Simulation summary

Formula & Symmetry & Case & Theory & Remark & Result \\
\hline
fluorine-on-oxygen substitutional defect in InGaZnO₄ (amorphous, 3 K/ps cooling) & - & - & HSE06 & a learned potential made the glass; not checked against measurements & standard deviation over sites of the reaction energy for filling the O vacancy from ½F₂ (charge 0 when empty, +1 when filled, Fermi level at the CBM) 0.40 eV; standard deviation over sites of the reaction energy for filling the O vacancy from ½F₂ (charge +2 when empty, +1 when filled, Fermi level at the CBM) 0.70 eV \\
process e⁻ + Ga(NCO)₃ → Ga(NCO)₂ + NCO⁻ (dissociative attachment, gas phase) & - & - & B2GP-PLYP-D3(BJ)//ωB97X-D3(BJ) & not checked against measurements & minimum energy thermochemically required for the reaction at 0 K 0.76 eV \\
wurtzite Al₀.₇₅Sc₀.₂₅N co-doped with Mg (4.17% of cation sites) and Si (4.17% of cation sites) & - & stress-free, one quasi-random Al32Sc12Si2Mg2N48 cell & HSE06 & not checked against measurements & unit-cell edge length a 3.225 angstrom; lattice parameter c 4.995 angstrom \\
the reaction Ni2Si(s) + SiH4(g) → 2 NiSi(s) + 2 H2(g) & - & - & RPBE//rev-vdW-DF2 & not checked against measurements & E_elec(products) − E_elec(reactants) -0.32 eV; ΔrG at 200 °C, pi = 1 bar for every gas -0.81 eV; ΔrG at 300 °C, pi = 1 bar for every gas -0.90 eV; ΔrG at 400 °C, pi = 1 bar for every gas -0.99 eV \\
titanium-doped HfO₂, monoclinic P21/c polymorph, 3.12% cation-site doping & - & stress-free, one quasi-random Hf31TiO64 cell & LDA & not checked against measurements & short lattice constant of the pseudocubic cell 5.039 angstrom; intermediate pseudocubic lattice parameter 5.134 angstrom; pseudocubic long-axis length 5.208 angstrom \\
wurtzite AlN co-doped with Zn (12.5% of cation sites) and Sn (12.5% of cation sites) & - & stress-free, one quasi-random Al36Zn6Sn6N48 cell & LDA & - & basal-plane static dielectric constant at fixed strain 9.27; ε33^S (static) 11.00 \\
Si & Fd-3m & in shear on (110) along [001], other stresses relaxed & r2SCAN & - & shear stress (true) at 21% applied shear strain 16.2 GPa; shear stress (true) at 24.5% applied shear strain 18.2 GPa; shear stress (true) at 28% applied shear strain 19.1 GPa; shear stress (true) at 31.5% applied shear strain 19.2 GPa; shear stress (true) at 33.2% applied shear strain 19.0 GPa; shear stress (true) at 35% applied shear strain 5.25 GPa \\
a-Al₂O₃ with a surface OH coverage of 7.2 per nm² & - & reaction Mo(C6H6)2 → Mo(C6H6)* + C6H6 at a full inhibitor layer of bis(dimethylamino)dimethylsilane (bound by SiMe2(NMe2)2 + H* → SiC4H12N* + C2H7N; 1.8 per nm²), 1.11 nm² cell & optB88-vdW//r2SCAN+rVV10 & not checked against measurements; from a constrained structure, not a true saddle; one patch of a glass that a learned potential made; the slab has a lower form & transition-state energy relative to the adsorbed state 1.61 eV \\